Computed values

r2SCAN+rVV10 predicts that the etch step (*N)2(*NH)SiF + HF(g) + H2O(g) → (*N)(*NH)SiF2 + *NH + H2O(g) (HF breaking the Si-N back bond (to *N), with H2O as the proton's relay) on amorphous Si3N4 with surface concentrations [F] = 4.3 nm⁻² and [NH] = 4.3 nm⁻² (at the Si that starts bonded to F at 1.59, N at 1.69, N at 1.80 and N at 1.84 Å, whose 1.80 Å bond breaks, 1.16 nm² cell) (remark: one patch of a glass that a learned potential made; one site of one small amorphous model; the surface is metastable, as it has a lower form) has a TS imag. freq. (lower limit) of 241 cm⁻¹. r2SCAN+rVV10 predicts that the reaction Ge-O-H* + SiMe3(NMe2) → Ge-O-SiMe3* + HNMe2 (next cycle's ligand exchange; following O-H* + GeCl4 → O-GeCl3* + HCl and then O-GeCl3* + H2O → O-GeCl2(OH)* + HCl and then O-GeCl2(OH)* + H2O → O-GeCl(OH)2* + HCl and then O-GeCl(OH)2* + H2O → O-Ge(OH)3* + HCl; the grafted Ge is bonded to one O of the surface) on hydroxylated α-cristobalite SiO2(101) (single silanols, 4.9 OH/nm²) (1.63 nm² cell) (remark: so low a frequency is only rough) has a lower bound on the imaginary barrier frequency ω‡ of 80 cm⁻¹. r2SCAN+rVV10 predicts that the reaction O-H* + Ga(NMe2)3 → O-Ga(NMe2)2* + HNMe2 (first ligand exchange) on hydroxylated α-Al2O3(0001) slab carrying 15.3 bridging OH groups per square nanometre (1.37 nm² cell) (remark: so low a frequency is only rough) has a lower bound on the imaginary barrier frequency ω‡ of 70 cm⁻¹. r2SCAN+rVV10 predicts that the etch step (*Ge)(*GeF)GeF2 + HCl(g) → (*Ge)GeClF2 + *GeHF (HCl breaking the Ge-Ge chain bond; once the site has reacted with 1 F2) on Ge(110), with one F on each top Ge atom (1.36 nm² cell) (remark: so low a frequency is only rough) has a TS imag. freq. (lower limit) of 131 cm⁻¹. r2SCAN+rVV10 gives the reaction AlCl2* → AlCl* + Cl* (decomposition of an adsorbed fragment; the group's Cl moves to a surface Si atom that is three or more bonds from its site) at neighbouring atoms of two dimers in one row (Si-AlCl2 and Si-Cl) on otherwise clean 2×1-reconstructed Si(001) surface (2.36 nm² cell) (remark: the surface rearranged as it relaxed; so low a frequency is only rough) a lower bound on the imaginary barrier frequency ω‡ of 67 cm⁻¹. r2SCAN+rVV10 gives the etch step *ZrF4 + HCl(g) → *ZrF4-Cl + H (on 1 O), where Cl is shared with Zr (HCl splitting its H-Cl bond) on fluorinated monoclinic ZrO2(-111), with 18.0 F per nm² (at a site with one Zr that starts bonded to O at 1.97, O at 1.99, O at 2.24, F at 2.02, F at 2.07, F at 2.16 and F at 2.36 Å, 1.33 nm² cell) (remark: the saddle may be that of another motion; the surface is metastable, as it has a lower form; so low a frequency is only rough) a TS imag. freq. (lower limit) of 48 cm⁻¹.